Crystal	Space group	System	Functional	Result
InTlNa2	F-43m, No. 216	-	DFT-r2SCAN	theoretical energy gap 0.00 eV
ZnCo2Fe	Fm-3m, No. 225	-	DFT-r2SCAN	modulus of rigidity 70 GPa; Young's modulus E 185 GPa
InZrRu2	Fm-3m, No. 225	compare: mixture	BEEF-vdW against the same mixture	formation energy from competing phases (BEEF-vdW) 26 meV per atom
V2NaSe4	Pnnm, No. 58	-	DFT-r2SCAN	mass per unit volume 4.75 g/cm3; ΔE vs. competing phases 39 meV per atom; E_coh 3.93 eV/atom
CsICl4	I4/mcm, No. 140	-	r2SCAN+rVV10	ΔEf -1.07 eV/atom
Cr7O10	P-1, No. 2	-	a learned potential, on a structure that the potential relaxed and DFT didn't	equilibrium volume V0 from ML force field relaxation only (no DFT relaxation) 9.83 Å³/atom; formation energy from a machine-learning potential on its own relaxed structure without DFT relaxation -2.171 eV/atom; energy relative to competing phases from a machine-learning potential, on a geometry optimized with the potential but not with DFT 101 meV per atom
Pd2LiF5	C2/c, No. 15	-	DFT-r2SCAN	V/N 12.7 Å³/atom
ordered K0.5Na0.25Li0.25O	C2, No. 5	-	DFT-r2SCAN	magnetic moment 0.00 μB per atom
KHfF5	Pnma	-	DFT-r2SCAN	mass per unit volume 4.28 g/cm3; ΔE vs. competing phases 92 meV per atom; E_coh 5.43 eV/atom
ZnPd2Ba	R-3m, No. 166	-	DFT-r2SCAN	V/N 20.4 Å³/atom
Mo2GaC MAX phase	P63/mmc	compare: mixture	RPBE against the same mixture	energy above the competing-phase mixture (RPBE) -1 meV per atom
ZrNiS2	Pnma, No. 62	-	DFT-r2SCAN	modulus of rigidity 57 GPa; Young's modulus E 144 GPa
NiSiSe	P2_13, No. 198	-	DFT-r2SCAN	mass per unit volume 5.96 g/cm3; ΔE vs. competing phases 230 meV per atom; E_coh 4.24 eV/atom
AgMgSc	P4/nmm, No. 129	no spin	DFT-r2SCAN	modulus of rigidity 32 GPa; Young's modulus E 83 GPa
NiMnAs	P6_3mc, No. 186	-	DFT-r2SCAN	ΔEf -0.35 eV/atom
LaAcTi2O6	R32	-	DFT-r2SCAN	V/N 12.6 Å³/atom
Rb2PtBr4	P4/mmm	-	r2SCAN+rVV10	theoretical energy gap 1.80 eV
B2AsP	P-4m2	-	DFT-HSE06	theoretical energy gap 1.61 eV
Mn3Si3B2O12	Ia-3d, No. 230	-	r2SCAN+U	mass per unit volume 4.33 g/cm3; ΔE vs. competing phases 444 meV per atom
Cs2Rb3Li2F7	I4/mmm	-	DD-r2SCANH with spin-orbit coupling	Eg^dir − Eg (DD-r2SCANH) 0.30 eV
calcite-type CdCO3	-	-	DFT-HSE06	theoretical lowest direct bandgap 5.69 eV
Eu2SO4F2	C2, No. 5	-	DFT-r2SCAN	ΔEf -2.87 eV/atom
MnLaON	R-3m, No. 166	-	DFT-r2SCAN	mass per unit volume 6.20 g/cm3; E_coh 5.61 eV/atom
WZr2O7	P-1, No. 2	-	DFT-PBE	mass per unit volume 6.17 g/cm3; ΔE vs. competing phases 48 meV per atom; E_coh 7.14 eV/atom